Simulation summary

Within DFT (PBE), TaMoGeSi$_{3}$ in Amm2 ((001) in-plane biaxial strain of -0.75%) is found to have a density of states within about 0.2 eV of the Fermi level of 0.265 states/eV per atom.

Within PBE0@PBE, SnSi3O8 in P3m1 is found to have a calculated band gap of 5.75 eV.

MnZn in Pm$\bar{3}$m ((110) in-plane biaxial strain of +1%) was studied in WC, where its magnetic moment equals 1.42 μB per atom.

Within r2SCAN meta-GGA, ZrGe2SiO8 in Imm2 (at 4 GPa) is found to have a calculated band gap of 2.86 eV.

Within DFT (PBEsol), titanium dioxide in P4$_{2}$/nmc is found to have a lowest optical phonon at the zone centre (negative if imaginary) of -102.0 cm⁻¹, a mean electronic relative permittivity of 8.085, a long-wavelength refractive index (mean over directions) of 2.843 and a birefringence (extraordinary less ordinary index) of -0.447. When TiO2 (phase not stated) is measured, the refractive index is 2.9 (at 488 nm, 298 K). When TiO2 (rutile, P42/mnm) is measured, the electronic permittivity is 7.37 (weighted mean over directions) and the size of the birefringence is 0.287 (at 589 nm).

NaCl-type lanthanum nitride was studied in DFT (PBE), where its shear modulus (Hill average) equals 67.51 GPa, its Young's modulus (Hill average) equals 171.2 GPa, its elastic constant C11 equals 205.4 GPa, its elastic constant C12 equals 81.58 GPa, its elastic constant C44 equals 71.51 GPa and its Poisson's ratio (Hill average) equals 0.268.

Within rev-vdW-DF2, SnPtS2Se2 in P2/m is found to have a hole mass (harmonic mean over directions) of 0.251 m_e, a shear modulus (Hill average) of 25.44 GPa and a Young's modulus (Hill average) of 62.99 GPa.

ordered Cd$_{0.5}$Hg$_{0.5}$Te in P3m1 was studied in MACE-MPA-0+D3(BJ) (machine-learned potential), where its lowest optical phonon at the zone centre (negative if imaginary) equals 22.17 cm⁻¹.